1. rearranged form of fluorinated β-Ga2O3(010), with terminal F and bridging F, recoil ejection of O from the surface, kick along the outward normal to the O atom, which has 3 O-Ga bonds to the surface and lies 1.75 Å below the highest atom, 1.37 nm² cell at 0 K, one trajectory after a recoil of 9.664 eV: r2SCAN molecular dynamics out-of-plane kinetic energy of the oxygen atom at 5.08 fs 8.65 eV, out-of-plane kinetic energy of the oxygen atom at 10.68 fs 6.29 eV, out-of-plane kinetic energy of the oxygen atom at 16.34 fs 3.78 eV, out-of-plane kinetic energy of the oxygen atom at 25.75 fs 1.91 eV, out-of-plane kinetic energy of the oxygen atom at 38.05 fs 1.08 eV, out-of-plane kinetic energy of the oxygen atom at 53.85 fs 0.64 eV